{"compound": "AgCuIn2Te4", "space_group": "I-42m, tetragonal", "method": "TM", "mean atomic volume [Å³ per atom]": 31.3}
{"compound": "InAl2B2N5", "space_group": "Imm2, orthorhombic", "system": "[001] axis strained uniaxially by -3%", "method": "hybrid DFT (HSE06)", "computed VBM–CBM gap [eV]": 3.59}
{"compound": "TlSiS3", "space_group": "P-31m", "system": "+1.5% biaxial strain in the (0001) plane", "method": "DFT (LDA)", "mean atomic volume [Å³ per atom]": 21.7}
{"compound": "TiAl3-type Pd3In", "system": "under biaxial strain of -1% in the (110) plane", "method": "hybrid DFT (HSE06)", "remark": "without LO-TO splitting", "highest-frequency Γ mode without LO–TO splitting [cm-1]": 204}
{"compound": "Au2In3Sb", "space_group": "R3m", "method": "PET-OMAD-S (machine-learned potential)", "compression modulus [GPa]": 71}
{"compound": "AgBSe2", "space_group": "C2/m, monoclinic", "method": "hybrid DFT (HSE06)", "DOS within ~0.2 eV of E_F [states/eV per atom]": 0.250}
{"compound": "Nb2Pt3", "space_group": "I4/mmm, tetragonal", "system": "same cell size and shape as Hf2Pt3", "method": "SCAN+rVV10", "computed VBM–CBM gap [eV]": 0.00}
{"compound": "VRu2Zn", "space_group": "P4/mmm", "system": "at 16 GPa", "method": "hybrid DFT (HSE06)", "DOS within ~0.2 eV of E_F [states/eV per atom]": 0.423, "average band velocity magnitude at E_F [10⁵ m/s]": 4.995}
{"compound": "Hf2RhAu3", "space_group": "P4mm", "system": "-0.5% uniaxial strain along [110]", "method": "DFT (LDA)", "computed VBM–CBM gap [eV]": 0.00}
{"compound": "V3Se2", "space_group": "I4/mmm", "method": "optB88-vdW", "DOS within ~0.2 eV of E_F [states/eV per atom]": 0.691}
{"compound": "YAgAs", "space_group": "P-6m2, hexagonal", "method": "TM", "mean atomic volume [Å³ per atom]": 20.9}
{"compound": "In6P2As3Sb", "space_group": "P-4m2, tetragonal", "method": "DFT (LDA)", "lowest zone-center optical phonon frequency (negative if imaginary) [cm-1]": 33.71}
{"compound": "monoclinic AlNbO4", "space_group": "C2/m", "method": "DFT (r2SCAN)", "maximum first-shell bond length around oxygen [Å]": 2.190}
{"compound": "CsKSb2SSe3", "space_group": "P1", "method": "hybrid DFT (HSE06)", "density ρ [g/cm3]": 3.739, "average nearest-neighbor distance ⟨d_NN⟩ [Å]": 2.744, "a [Å]": 7.046, "unit-cell edge length b [Å]": 7.055, "c-axis lattice parameter [Å]": 7.150, "average distance d_avg from K to the 6 nearest atoms [Å]": 3.539}
{"compound": "Ga4Al2BAs7", "space_group": "R3m, rhombohedral", "method": "DFT (r2SCAN)", "density ρ [g/cm3]": 4.782, "average nearest-neighbor distance ⟨d_NN⟩ [Å]": 2.369, "a [Å]": 3.931, "c-axis lattice parameter [Å]": 67.56, "mean first-shell distance at the As site [Å]": 2.408}
{"compound": "ZrNiB4", "space_group": "Cmmm, orthorhombic", "method": "DFT (r2SCAN)", "formation energy per atom [eV per atom]": -0.61}
{"compound": "AlSb (aluminum antimonide)", "space_group": "P6_3/mmc, hexagonal", "system": "under biaxial strain of +2% in the (0001) plane", "method": "DFT-PBEsol", "a [Å]": 4.151, "c-axis lattice parameter [Å]": 6.260, "density ρ [g/cm3]": 5.287, "average nearest-neighbor distance ⟨d_NN⟩ [Å]": 2.863, "distance from antimony to the closest atom in its first coordination shell [Å]": 2.863, "maximum first-shell bond length around antimony [Å]": 2.863, "experiment": "unstrained AlSb (F-43m): density = 4.26 g/cm³ (300 K)"}
{"compound": "Cu2NiO2", "space_group": "P-3m1, trigonal", "method": "CHGNet 0.3.0 (machine-learned potential)", "remark": "doubtful: it relaxed to a cell whose proportions differ from the given one's by over 8%", "lowest zone-center optical phonon frequency (negative if imaginary) [cm-1]": -98.57}
{"compound": "NbRhAl2", "space_group": "P4/mmm, tetragonal", "method": "rev-vdW-DF2", "DOS within ~0.2 eV of E_F [states/eV per atom]": 0.385}
{"compound": "TiRhCu2Al8", "space_group": "P422, tetragonal", "method": "r2SCAN+D3(BJ)-ATM", "mean atomic volume [Å³ per atom]": 15.3}
{"compound": "Hf2ZrTiSe8", "space_group": "P3m1, trigonal", "method": "r2SCAN+D3(BJ)", "formation energy per atom [eV per atom]": -1.48}
{"compound": "Cu2HgSnS4", "space_group": "I-42m", "method": "DFT (r2SCAN)", "remark": "without LO-TO splitting", "highest-frequency Γ mode without LO–TO splitting [cm-1]": 343}
{"compound": "CuTaO3", "space_group": "R-3, rhombohedral", "method": "hybrid DFT (HSE06)", "mean atomic volume [Å³ per atom]": 12.1}
{"compound": "Na3Sr3AsSb2", "space_group": "P-62m", "method": "DFT (LDA)", "harmonic mean of the directional hole effective masses [m0]": 0.206}